Computed values

[r²SCAN+U] FeAlF6 [P-31c, no. 163]: effective mass of holes in the a–b plane = 16 m₀, hole effective mass along [001] = 28 m₀
[r²SCAN+rVV10] C19H15NO4 [P-1, no. 2]: hole effective mass at 11° from [110] = 4.6 m₀, [1−10] hole mass = 17 m₀, effective mass of holes at 2° to the ab-plane normal = 49 m₀
[r²SCAN+rVV10] (NH4)2Nd2(CO3)(C2O4)3·2H2O [P-1, no. 2]: [01−1] hole mass = 1.7 m₀, hole effective mass at 21° from [1−10] = 9.2 m₀
[r²SCAN+U] BaMn3Fe3O11 [Cmcm]: hole effective mass along b = 1.4 m₀, effective mass of holes in the a direction = 5.1 m₀
[r²SCAN+rVV10] Tl3O(OH) [C2/m]: effective mass of holes at 9° to the c-axis = 0.61 m₀, hole effective mass along b = 2.1 m₀, hole mass 9° off the bc-plane normal = 5.0 m₀
[r²SCAN+rVV10] CsNaAg2I4 [I222, no. 23]: hole effective mass along b = 0.47 m₀, effective mass of holes in the a direction = 0.88 m₀, hole effective mass along [001] = 1.0 m₀
[r²SCAN+U+rVV10] KPbCoBr5 [C2/c, no. 15]: effective mass of holes at 6° to the c-axis = 0.82 m₀, hole effective mass along b = 5.3 m₀, hole mass 6° off the bc-plane normal = 13 m₀
[DFT-r2SCAN] LiTlPu2O8 [Cmmm]: hole effective mass along [001] = 2.1 m₀, effective mass of holes in the a direction = 33 m₀, hole effective mass along b = 33 m₀
[DFT-r2SCAN] RbYP4O12 [P21/c]: effective mass of holes at 6° to the a-axis = 22 m₀, hole effective mass along b = 36 m₀
[r²SCAN+rVV10] C6H12CuN2O8 [Fdd2, no. 43]: hole effective mass along b = 4.1 m₀, effective mass of holes in the a direction = 9.0 m₀, hole effective mass along [001] = 19 m₀
[DFT-r2SCAN] α-Y2NCl3: hole effective mass along [001] = 1.8 m₀, hole effective mass along b = 4.1 m₀, effective mass of holes in the a direction = 4.5 m₀
[DFT-r2SCAN] wurtzite Ge0.5Si0.5: effective mass of holes in the a–b plane = 0.31 m₀, hole effective mass along [001] = 0.53 m₀
[r²SCAN+rVV10] C13H14N4OS [P2_1, no. 4]: effective mass of holes at 5° to the c-axis = 24 m₀, hole effective mass along b = 31 m₀
[r²SCAN+rVV10] HfW2O8 [P-3m1]: effective mass of holes in the a–b plane = 3.7 m₀, hole effective mass along [001] = 5.4 m₀
[r²SCAN+rVV10] terlinguaite (Hg2OCl): [10−1] hole mass = 0.70 m₀, hole effective mass along b = 1.9 m₀, hole effective mass at 13° from [101] = 4.6 m₀
[DFT-r2SCAN] Eu2GeMoO8 [I-4, no. 82]: effective mass of holes in the a–b plane = 3.7 m₀, hole effective mass along [001] = 24 m₀
[r²SCAN+rVV10] Cs3HoY2Se6 [C2/m]: effective mass of holes in the a direction = 0.56 m₀, hole effective mass along b = 0.56 m₀, out-of-plane hole effective mass (⊥ ab) = 4.0 m₀
[DFT-r2SCAN] BaHf(AsO4)2 [P-3, no. 147]: effective mass of holes in the a–b plane = 4.1 m₀, hole effective mass along [001] = 6.2 m₀
[DFT-r2SCAN] LiBaScS3 [Cmcm, no. 63]: hole effective mass along [001] = 0.34 m₀, effective mass of holes in the a direction = 1.0 m₀, hole effective mass along b = 1.8 m₀
[DFT-r2SCAN] Cs3RuF7 [P4/mbm]: hole effective mass along [001] = 34 m₀
[r²SCAN+rVV10] CsAgCeBr6 [P-31c]: effective mass of holes in the a–b plane = 11 m₀, hole effective mass along [001] = 28 m₀
[r²SCAN+rVV10] C14H14N4O6 [P-1, no. 2]: effective hole mass mh along the reciprocal axis a* = 42 m₀
[r²SCAN+U] Fe5O7 [Cm, no. 8]: hole effective mass along b = 2.8 m₀, effective mass of holes in the a direction = 40 m₀
[r²SCAN+rVV10] NaCaRhCl6 [P-31c, no. 163]: effective mass of holes in the a–b plane = 6.2 m₀, hole effective mass along [001] = 3.9 m₀
[r²SCAN+U+rVV10] C4H14N2O10Te2V2 [P2_1/c, no. 14]: hole effective mass along [001] = 2.6 m₀, hole effective mass along b = 3.6 m₀
[DFT-r2SCAN] Th3P2N2 [R-3m, no. 166]: effective mass of holes in the a–b plane = 0.98 m₀, hole effective mass along [001] = 2.1 m₀
[DFT-r2SCAN] Fe(IO3)3 [P6_3, no. 173]: effective mass of holes in the a–b plane = 3.4 m₀, hole effective mass along [001] = 2.5 m₀
[r²SCAN+U] NaLiTi2O4 [P1]: mh* (6° from b) = 4.9 m₀, effective mass of holes at 7° to the ab-plane normal = 18 m₀, effective mass of holes at 2° to the a-axis = 25 m₀
[r²SCAN+U] PaUTi2O8 [P1]: effective mass of holes in the a direction = 10 m₀
[r²SCAN+rVV10] C24H20O4PRe [I-4, no. 82]: effective mass of holes in the a–b plane = 21 m₀, hole effective mass along [001] = 9.5 m₀
[DFT-r2SCAN] Ba2As3O6Br [P2_1/m, no. 11]: effective mass of holes at 16° to the c-axis = 1.2 m₀, hole mass 16° off the bc-plane normal = 4.0 m₀, hole effective mass along b = 11 m₀
[r²SCAN+U] Ca2TiReO6 [P21/m]: hole effective mass along b = 2.1 m₀, hole effective mass at 14° from [10−1] = 3.4 m₀, hole effective mass at 15° from [101] = 4.3 m₀